Computed values

Formula  Symmetry  System  Method  Remark  Result
SiC  P6₃mc  interstitial titanium diffusion, 4H, charge state +2, unpaired electrons: 2  HSE  -  2D migration barrier in the (0 0 1) plane 3.03 eV
Ni3Mo2O8(SeO3)  P-1  (010) surface, ending in Ni3O8 over 2 Mo, from the bulk band edges  r²SCAN+U  -  ionization potential (IP) 6.52 eV
KTlO(311̄) slab  C2/m  outermost layer KTlO, subsurface KTlO, from the bulk band edges  r²SCAN  -  EA 1.90 eV
Ca5GeSe6  C2/m  (111) surface, ending in Ca2Se2 over CaGeSe2, from the bulk band edges  r²SCAN+rVV10  -  EA 2.34 eV
HfSiO₄  I4₁/amd  antisite silicon on the hafnium sublattice paired with a vacancy on the hafnium sublattice  r²SCAN  -  binding energy of the complex (> 0 is attractive) for Si_Hf[0] + V_Hf[0] ⇌ (Si_Hf-V_Hf)[0] 2.29 eV; binding energy of the complex (> 0 is attractive) for Si_Hf[0] + V_Hf[-] ⇌ (Si_Hf-V_Hf)[-] 2.66 eV; binding energy of the complex (> 0 is attractive) for Si_Hf[0] + V_Hf[2-] ⇌ (Si_Hf-V_Hf)[2-] 2.77 eV
MgCd₃Te₄  I4̄2m  fluorine incorporated on the tellurium sublattice  r²SCAN+rVV10 with HSE06 band edges  -  zero-phonon line for electron capture in charge state 0 1.10 eV; lattice relaxation energy for electron capture by the 0 charge state 0.91 eV; ⟨ħω⟩ (e⁻ capture, initial q = 0) 9 meV; Huang–Rhys factor (lower bound) for electron capture in the 0 charge state 102.1; classical barrier for nonradiative electron capture in the 0 charge state 0.01 eV
MoTe₂  P6̄m2  tantalum incorporated on the molybdenum sublattice, Wyckoff position 2h (1/3, 2/3, 0.32)  r²SCAN+rVV10 with HSE06 band edges  -  zero-phonon line for electron capture in charge state 0 0.94 eV; lattice relaxation energy for electron capture by the 0 charge state 0.03 eV; emission maximum assuming radiative electron capture by a center of charge 0 0.92 eV; emission linewidth at room temperature for electron capture by the 0 charge state 0.09 eV
AlTi₃N₄  Pm3̄m  dilute Co impurity  r²SCAN  it replaces Al  ΔH_sol at saturation -1.95 eV; solute misfit volume 0.8 Å³ per solute atom; μ_solute 2.0 μB
CuAu-ordered Ga₂AsP  -  -  r²SCAN  -  distance to the convex hull 8 meV atom⁻¹; E_coh 3.47 eV per atom; mass density 4.75 g/cm³
La2CF2  P-3m1  (01-11) surface, ending in F over La, from the bulk band edges  HSE  -  EA 1.96 eV
Na₃SbO₄(101̄) slab  P2/c  outermost layer O, subsurface O and Na₃Sb, from the bulk band edges  HSE  -  EA 2.14 eV
BaGa₂Se₄(001) slab  Cccm  outermost layer a half-occupied layer of Ba, subsurface Se  r²SCAN+rVV10  -  surface energy σ 0.56 J m⁻²
Ag₂BeGeSe₄  I4̄  vanadium incorporated on the germanium sublattice, at the defect's most favorable μ limit  r²SCAN with HSE06 band edges  -  defect formation energy E^f for a mid-gap Fermi level 0.67 eV
Ni₂SiO₄(010) slab  Pnma  outermost layer a half-occupied layer of Ni, subsurface O  r²SCAN+U  -  calculated surface gap 1.83 eV
spinel MnSc₂S₄  -  -  r²SCAN  -  enthalpy of formation -1.90 eV per atom
Ba₃SrBiO₆(011̄2) slab  R3̄  outermost layer a half-occupied layer of Ba₂Sr₂, subsurface O  r²SCAN  -  surface energy σ 0.86 J m⁻²